First-principles data

crystal, symmetry, system, functional, remark, result
HfSiO4, I41/amd, "B on Si's site next to interstitial H, charge -1, spin 1/2, about C1 symmetry, nucleus: Si with 4 O at 1.65 to 1.69 Å, 2.49 Å from the atom with the most spin", r²SCAN on HSE06 geometries, this charge is never the stable one, Voronoi spin population of the atom 0.143 electrons
NH₃(a) + F(a) → NH₂(a) + HF(a) on Mo₅Si₃(110) (Si-terminated), -, -, optB88-vdW//rev-vdW-DF2, not checked against measurements, reaction energy for separately adsorbed reactants and products 0.65 eV
hexagonal gallium mononitride, -, "(Cd_{Ga} + F_{N}) complex, charge 0, spin 1/2, about C1 symmetry, nucleus: N with 3 Ga at 1.89 to 1.91 Å and 1 Cd at 2.16 Å, 3.82 Å from the atom with the most spin", HSE, this charge is never the stable one, p-projected spin magnetization within the atom's PAW sphere 0.023 electrons
sapphire (aluminum(III) oxide), -, "Ag_{Al} center, charge +1, spin 1/2, about C1 symmetry, nucleus: Ag with 6 O at 1.96 to 2.12 Å, part of the defect and with the most spin", r²SCAN on HSE06 geometries, "transition-metal guests' couplings missed their lab check; the orbital term is left out, and may be large", anisotropic ¹⁰⁷Ag hyperfine constant b (A_∥ = a + 2b) -23.2 MHz
non-crystalline Ga-Zn oxide of metal composition Ga:Zn = 1:2, -, "O atom (neighbours Ga at 1.84 Å (which has 4 O), Zn at 1.91 Å (4 O), Ga at 1.94 Å (5 O)), defect-free, melt-quenched sample 4, broadened by 1 eV, energy scale aligned to the experimental peak of ZnO", LAK with a full core hole on r²SCAN geometries, such values missed their lab check; a learned potential made the glass, O K-edge XANES onset energy at σ = 0.25 Mb 532.46 eV; center of mass of the O K-edge XAS spectrum between 528 and 548 eV 538.68 eV; O K-edge absorption peak energy (single peak) 534.6 eV
the gas-phase dissociative ionization e⁻ + Hf(vinyl)(NMe2)3 → Hf(NMe2)3⁺ + C2H3 + 2 e⁻, -, -, B2GP-PLYP-D3(BJ)//ωB97X-D3(BJ), not checked against measurements, minimum energy thermochemically required for the reaction at 0 K 9.12 eV
bare Ta(110), -, "surface Ta atom (bonded to 10 Ta, and to 6 C of the adsorbate; 0.2 Å above the adsorbate-free surface's top heavy atom) beside intact adsorbed aniline, coverage 0.81 per nm²", RPBE ΔSCF on r²SCAN+rVV10 geometries, "its lab check passed, but had no case like this", "Ta 4f7/2 BE (vs. E_F, one-point calibration to experiment) 22.66 eV; Ta 4f7/2 binding energy shift relative to the substrate peak 1.10 eV"
reaction Sc(CH3NC(CH3)NCH2)Cp2* → ScCp2* + CH3NC(CH3)NCH2* on Sc/Si-terminated ScSi(010) (axes c < a < b), -, -, harmonic transition-state theory on r²SCAN+rVV10//rev-vdW-DF2, "the same calculation in rev-vdW-DF2 missed its lab check on barriers; an adsorbate's ring lies on the surface, and has nearly left its metal; only an estimate, as no saddle converged", base-10 logarithm of the forward reaction rate constant in s⁻¹ at 200 °C 1.5; base-10 logarithm of the forward reaction rate constant in s⁻¹ at 300 °C 3.4; base-10 logarithm of the forward reaction rate constant in s⁻¹ at 400 °C 4.8
Si(111) with one F on each top Si atom, -, "etch step (*Si)3SiF + Br(g) → (*Si)2SiBrF + *Si• (Br• breaking the Si-Si back bond), 1.15 nm^2 surface supercell", r²SCAN+rVV10, its electronic state is in doubt, "length of the Si–Br bond formed in the reaction, in the product geometry 2.24 Å"
bare Ag(111) surface, -, "ordered monolayer of the alcohol C10H5F17O (R-OH → RO* + ½ H2, R = 1H,1H,2H,2H-perfluorodecyl), 1-molecule cell, 2.32 molecules/nm²", BEEF-vdW on rev-vdW-DF2 geometries, this kind of calculation missed its lab check; such changes were mostly too negative, overlayer-induced change in work function ΔW 0.05 eV
non-crystalline In-Zn oxide of metal composition In:Zn = 5:1, -, "Zn atom (bonded to 4 O; 2.52 Å from the defect) at interstitial H (charge -1; as a hydroxyl; nearest metals Zn at 2.5 Å, In at 2.6 Å, In at 2.9 Å, In at 2.9 Å and In at 3.0 Å)", HSE06 on r²SCAN geometries, "such values missed their lab check; a learned potential made the glass; it may ionize in a larger cell; metals trap two of the electrons, and in HSE06 such forms are almost never as stable as charge +1", ⁶⁷Zn NQCC (C_Q) 41.7 MHz
non-crystalline In-Ga oxide of metal composition In:Ga = 3:1, -, "O atom (neighbours Ga at 1.93 Å (which has 4 O), In at 2.11 Å (5 O), In at 2.21 Å (6 O), In at 2.24 Å (6 O)), sample 5, generated by quenching, no defect introduced", HSE06 ΔSCF on r²SCAN geometries, not checked against measurements; a learned potential made the glass, O 1s core-level binding energy shift relative to the O average in the defect-free film 0.77 eV